Task: estimate the GGA-PBEsol result for Ti2FeRuCo2Al2 in P-4m2.
Answer: elastic stiffness constant C33 391.0 GPa, elastic stiffness constant C44 127.4 GPa, ν (Hill average) 0.246, longitudinal acoustic velocity (polycrystalline average) 7.331 km/s, polycrystalline shear wave velocity 4.255 km/s and ΘD (elastic) 608.6 K

Q: What does SevenNet-0+D3(BJ) (machine-learned potential) give for NaLaZr2O6 in R3?
A: The elastic stiffness constant C44 is 57.64 GPa, the ν (Hill average) is 0.301, the longitudinal acoustic velocity (polycrystalline average) is 6.309 km/s, the polycrystalline shear wave velocity is 3.368 km/s and the ΘD (elastic) is 467.5 K.